DFT results

* K2Sn2Se5S (P1, No. 1): DFT (PBEsol) longitudinal acoustic velocity (polycrystalline average) 2.572 km s⁻¹, speed of sound (shear waves, polycrystal) 1.338 km s⁻¹, Debye temperature derived from elastic moduli 142.8 K
* RuNiAl2 (Fm-3m, No. 225): PET-OMat-S (machine-learned potential) longitudinal acoustic velocity (polycrystalline average) 6.473 km s⁻¹, speed of sound (shear waves, polycrystal) 3.477 km s⁻¹, Debye temperature derived from elastic moduli 494.5 K
* Rh3Pd2PtO6 (C2/m): DFT (PBEsol) longitudinal acoustic velocity (polycrystalline average) 5.511 km s⁻¹, speed of sound (shear waves, polycrystal) 2.484 km s⁻¹, Debye temperature derived from elastic moduli 366.8 K
* TiPt2Ge3 (Pm, No. 6): DFT (PBEsol) longitudinal acoustic velocity (polycrystalline average) 4.097 km s⁻¹, speed of sound (shear waves, polycrystal) 1.969 km s⁻¹, Debye temperature derived from elastic moduli 258.8 K